We ran HSE06 on vanadium on the silicon site in melt-quenched amorphous Si0.3333O0.6667 (remark: this method failed its lab check; a learned potential made the glass; HSE06 spreads holes too much in silica; often metastable) and found that its standard deviation of the thermodynamic transition level ε(-1/-2) with respect to the VBM, over sites is 0.36 eV.
We ran HSE06 on amorphous Y45Si43Mg12 oxide (remark: a learned potential made the glass) and found that its theoretical electronic gap counting tail states is 5.453 eV.